Calculated properties

DFT (LDA) predicts that Li4AgCl5 (R-3m) (+2% uniaxial strain along [11-20], other dimensions held) has a mean electron effective mass of 0.61 m_e.
MS2 gives Hf₂ZrTiO₈ (Cmm2) (-1% uniaxial strain along [100]) (remark: doubtful) a mean electron effective mass of 1.51 m_e.
DFT-PBE gives SrAl₆ZrO₁₂ (C2) (-2% biaxial strain in the (100) plane) a mean electron effective mass of 2.35 m_e.
DFT-PBE gives Sn2Ge3SiN8 (Pm) a mean electron effective mass of 0.22 m_e.
DFT-PBEsol gives Sc₃In₂N₅ (R3̄m) a mean electron effective mass of 0.59 m_e.
DFT-PBEsol gives Zr₃HfO₈ (R3̄m) a mean electron effective mass of 0.81 m_e.
DFT-PBEsol gives La₂CrO₆ (I4̄2m) (remark: doubtful) a mean electron effective mass of 1.48 m_e.
DFT-PBE predicts that Mg₃Zn₂O₅ (R3̄m) has a mean electron effective mass of 0.29 m_e.